Compound	Symmetry	Case	Method	Remark	Principal component of A(¹⁷O) with the smallest absolute value [MHz]	Intermediate-magnitude principal value of the ¹⁷O hyperfine tensor [MHz]	Principal component of A(¹⁷O) with the largest absolute value [MHz]	Core spin-polarisation contribution to A_iso(¹⁷O) [MHz]
4H-carborundum	P6_3mc, #186	pair made of a Si-on-C antisite and O at the C position, 4H polytype, charge +1, spin 1/2, on the hexagonal site of C and the quasi-cubic site of C, about Cs symmetry, nucleus: O with 3 Si at 1.78 to 1.81 Å, part of the defect, 2.7 Å from the atom with the most spin	HSE06	this charge is never the stable one	-130	-130	-156	4.57